formula & space group & system & method & remark & result \\
\hline
hcp Ag(0001) slab & P63/mmc, No. 194 & d_slab = 7.1 Å & DFT (LDA) & - & mean density of states in a window of roughly ±0.2 eV centred on EF 0.294 states/eV per atom \\
In & Im-3m, No. 229 & - & DFT-r2SCAN & - & mean density of states in a window of roughly ±0.2 eV centred on EF 0.455 states/eV per atom; mean carrier speed at the Fermi energy 15.39 10⁵ m/s \\
NbAl & P-6m2 & (11-20) surface, 10.3 Å film & rSCAN & doubtful & mean density of states in a window of roughly ±0.2 eV centred on EF 0.735 states/eV per atom \\
tantalum niobium carbide TaNbC & P3m1, No. 156 & (11-20) slab, d_slab = 7.8 Å & rev-vdW-DF2 & - & mean density of states in a window of roughly ±0.2 eV centred on EF 0.610 states/eV per atom \\
monteponite (CdO) & - & (001) slab, d_slab = 11.8 Å & DFT-PBE & - & mean density of states in a window of roughly ±0.2 eV centred on EF 0.049 states/eV per atom \\
Au-Ag-Al compound AuAgAl & R3m, No. 160 & (11-20) slab, d_slab = 4.4 Å & DFT-PBEsol & - & mean density of states in a window of roughly ±0.2 eV centred on EF 0.523 states/eV per atom \\
MoReS2Se2 & Cm, No. 8 & 2D sheet, 1L & LDA+SOC & - & mean density of states in a window of roughly ±0.2 eV centred on EF 0.476 states/eV per atom \\
Ti-Mo-Pt-Ni compound TiMoPt2Ni2 & Cm, No. 8 & (010) slab, d_slab = 8.2 Å & DFT-r2SCAN & - & mean density of states in a window of roughly ±0.2 eV centred on EF 0.775 states/eV per atom \\
L10 NiFe(110) slab & - & d_slab = 8.7 Å & DFT-r2SCAN & - & mean density of states in a window of roughly ±0.2 eV centred on EF 0.689 states/eV per atom; spin polarisation in the vicinity of the Fermi level -71.51 %; maximum site-projected spin moment 3.163 Bohr magnetons \\
CaMnZn2 & P4/nmm & (100) surface, 8.1 Å film & DFT-PBEsol & - & mean density of states in a window of roughly ±0.2 eV centred on EF 0.844 states/eV per atom; maximum site-projected spin moment 0.005 Bohr magnetons \\
YCu & Pm-3m & (110) surface, 7.3 Å film & DFT (LDA) & - & mean density of states in a window of roughly ±0.2 eV centred on EF 0.871 states/eV per atom \\
GeP3 & R-3m, No. 166 & - & DFT-PBEsol & - & mean density of states in a window of roughly ±0.2 eV centred on EF 0.217 states/eV per atom \\